First-principles data

Calculations on V2O3 (R-3) with HSE06 (remark: doubtful) yield a calculated band gap Eg of 0.28 eV. Measurements on V2O3 (phase not stated) find a band gap of 0.6 eV (approximate, insulating phase below about 150 K). Calculations on the point defect V(P)× (site 2 of 4) in In₂Ga₃P₄Sb (P1) (relative to the pure elements, supercell of 30 atoms) with r²SCAN yield a formation energy E_f of 3.14 eV. Calculations on Ti5V2C3 (R-3m) with HSE06 yield a mean density of states in a window of roughly ±0.4 eV centred on EF of 0.575 states/eV per atom. With r²SCAN+D3(BJ)-ATM, we obtain for Ca2VO3 (C2/m) a maximum site-projected spin moment of 2.303 μB. With HSE06, we obtain for Au substituting for Pd in SrPd4Bi2 (I4/mcm) (12.5% Au) a mean density of states in a window of roughly ±0.4 eV centred on EF of 0.413 states/eV per atom. With r²SCAN, we obtain for Ti₅NbC₂N₄ (P3m1) an a-axis length of 3.030 angstrom and a c of 14.95 angstrom. Calculations on the point defect Se(Mo)× (site 3 of 4) in a sheet of TiMo₄S₈Se₂ (cell size N_atoms = 30) with LDA (remark: doubtful) yield a workfunction of 5.73 eV. With HISS, we obtain for the point defect Taᵢ× in Ta₂Ni₅ (C2/c) (cell size N_atoms = 28) a mean density of states in a window of roughly ±0.4 eV centred on EF of 0.405 states/eV per atom. With EAM (force field), we obtain for WPd₇Pt (Imm2) a speed of sound (shear waves, polycrystal) of 1.804 km s⁻¹ and a θD from elastic constants of 245.6 K. Calculations on the point defect P(Ge) (site 2 of 8) in Ge₂Si (P1) (1 in every 16 substituted) with r²SCAN (remark: doubtful) yield a substitution energy E_sub of 0.41 eV. With r²SCAN, we obtain for a (110) film of Ta3W (about 9 Å thick) a workfunction of 4.87 eV. Calculations on Bi substituting for Ni in Ni2GeO4 (Fd-3m) (1 in 8) with r²SCAN yield an a-axis length of 8.405 angstrom, an average of the 6 shortest interatomic distances from the doping site of 2.295 angstrom and a relative variation of the volume per atom of 6.812 %.